When the reaction O-ZnCl* + H2O → O-Zn(OH)* + HCl (co-reactant's ligand exchange; following O-H* + ZnCl2 → O-ZnCl* + HCl; the grafted Zn is bonded to one O and one OH of the surface) on α-cristobalite SiO2(101) surface with 4.9 single silanol groups/nm² (1.63 nm² supercell) is calculated with r2SCAN+rVV10, the Zn-O distance at the transition state (a bond that the reaction forms) is 1.84 Å, the H-O distance at the transition state (a bond that the reaction forms) is 1.15 Å, the H-Cl distance at the transition state (a bond that the reaction forms) is 1.50 Å, the O-H distance at the transition state (a bond that the reaction breaks, shorter of two) is 1.26 Å, the O-H distance at the transition state (a bond that the reaction breaks, longer of two) is 1.26 Å and the Zn-Cl distance at the transition state (a bond that the reaction breaks) is 3.66 Å.